Computed values

Compound & Space group & Functional & Result \\
\hline
trigonal sodium manganese selenide (NaMn$_2$Se$_3$) & P-3m1, trigonal & HSE06 & calculated band-gap energy 0.00 eV \\
triclinic indium gallium titanium bromide (InGa$_2$TiBr$_6$) & P-1, triclinic & r2SCAN+U+rVV10 shifted to the HSE06 gap & index of refraction at 38° to the a-axis for a wavelength of 589 nm 2.58; real part of the refractive index at 589 nm with the electric field 51° off the b axis 3.26; refractive index at 19° from [001] at a wavelength of 589 nm 2.98 \\